crystal, case, functional, remark, "initial-state ΔBE(O 1s), avg. of the 3 atoms bonded to 3 In + 1 Zn vs. avg. of all O [eV]", "average initial-state chemical shift in O 1s binding energy for the 4 sites that are 4-fold coordinated by indium, referenced to the mean over all oxygen sites [eV]", "initial-state ΔBE(O 1s), avg. of the 5 atoms bonded to 1 In + 2 Ga vs. avg. of all O [eV]", "initial-state O 1s core-level shift (CLS) averaged over the 4 sites bonded to 1 In, 2 Ga and 1 Zn and referenced to the mean binding energy of all O sites [eV]", "initial-state O 1s core-level shift (CLS) averaged over the 11 sites bonded to 1 In, 1 Ga and 1 Zn and referenced to the mean binding energy of all O sites [eV]", "initial-state O 1s core-level shift (CLS) averaged over the 8 sites bonded to 1 In, 1 Ga and 2 Zn and referenced to the mean binding energy of all O sites [eV]"
amorphous InGaZnO4 of low density (5.24 g/cm³), "96 O atoms, defect-free, quenched sample 2", r2SCAN, not checked against measurements; a learned potential made the glass, -0.24, -0.13, 0.01, 0.32, -0.24, 0.14